{"formula": "low-density amorphous InGaZnO4 (4.75 g/cm³)", "case": "O atom (bonded to 2 Ga and 1 Zn; 3.76 Å from the defect) at interstitial H (charge -1; as H on metal; nearest metals In at 1.7 Å, Zn at 3.2 Å, Ga at 3.4 Å, Ga at 3.7 Å and Zn at 3.8 Å)", "xc": "r²SCAN", "remark": "not checked against measurements; a learned potential made the glass; usually not the lowest form at this charge; without the cell's charged background, about 0.2 eV higher per unit of positive charge; with the core hole its sign may differ", "initial-state O 1s binding-energy shift (relative to its element's mean in the defect-free film) [eV]": 0.11, "initial-state O 1s binding-energy shift (relative to the same atom without the defect) [eV]": 0.02}